First-principles data

| crystal | space group | method | E_f [eV/atom] |
|---|---|---|---|
| rhombohedral Cr1 Nb3 Se8 | R3m, #160 | r2SCAN+rVV10 | -0.90 |
| orthorhombic Mn1 P2 S1 Zr1 | Pmmn, #59 | r2SCAN+rVV10 | -1.04 |
| monoclinic Ba6 Si1 | P2₁/c, #14 | r²SCAN | -0.19 |
| monoclinic La2 O4 Si1 | P2₁, #4 | r²SCAN | -3.33 |
| orthorhombic Cu3 Si3 Ti1 | Cmcm, #63 | r²SCAN | -0.22 |
| tetragonal Ba1 Cu1 Fe1 O3 | I4/mmm, #139 | r2SCAN+U | -1.87 |
| ZrNbMoMn3 | P63mc | r²SCAN | -0.06 |
| tetragonal O4 Tc1 Zr1 | I4₁md, #109 | r²SCAN | -2.64 |
| rhombohedral H6 Pr1 Y3 | R-3m, #166 | r2SCANh | -0.70 |
| CoRhZrTe6 | Cm | r2SCAN+rVV10 | -0.48 |
| hexagonal Li1 P1 S2 Zr2 | P6₃/mmc, #194 | r²SCAN | -1.67 |
| monoclinic Ag1 As3 Ni3 | P2/m, #10 | r2SCAN+rVV10 | -0.22 |
| triclinic B1 S5 Sr1 W1 | P-1, #2 | r²SCAN | -1.09 |
| triclinic Mg2 N1 Nb1 O5 Ti1 | P1, #1 | r²SCAN | -2.73 |
| AlRuVO5 | P2/c | r2SCAN+U | -2.32 |
| tetragonal Al8 Fe3 Mn1 | P4₂/mnm, #136 | r²SCAN | -0.23 |
| tetragonal Cr1 O4 V1 | P4₁, #76 | r2SCAN+U | -2.32 |
| monoclinic Mo1 O5 Zn2 | C2, #5 | r²SCAN | -1.84 |
| hexagonal Ca1 Cr1 Sb1 | P-62m, #189 | r2SCAN+rVV10 | -0.66 |
| Ag2CuPO4 | P21/c | r2SCAN+rVV10 | -1.26 |
| Mn3NbO6 | C2/c | r²SCAN | -2.30 |
| monoclinic Ga1 O4 Sc2 | C2/c, #15 | r²SCAN | -3.15 |
| monoclinic Au1 Bi4 Ni1 Sn2 | P2₁/m, #11 | r2SCAN+rVV10 | -0.05 |
| monoclinic Ca2 O5 Pt2 | P2₁/c, #14 | r²SCAN | -1.84 |